At the DFT (LDA) level, Ca3PI3 (Pmm2) shows a formation energy of -1.6 eV/atom.

According to DFT-HSE06, IrAl7 (Cmmm) has a formation energy of -0.3 eV/atom.

According to DFT-HSE06, La2YRu3Si6 (C2/m) has a formation energy of -0.8 eV/atom.

At the DFT-r2SCAN level, ordered HfIn0.5Ga0.5 (P4/mmm) shows a formation energy of -0.4 eV/atom.

At the rev-vdW-DF2 level, ZrReS2Te2 (P3m1) shows a formation energy of -0.6 eV/atom.

According to DFT-HSE06, copper palladium nitride (Pm-3m) has a formation energy of 0.0 eV/atom.

At the vdW-DF3-opt2 level, Ti4Zn (I4/mmm) (remark: doubtful: it includes the strain energy of another functional's geometry) shows a formation energy of -0.1 eV/atom.

At the MACE-MPA-0 (machine-learned potential) level, MgB2SiO6 (R-3) shows a formation energy of -2.7 eV/atom.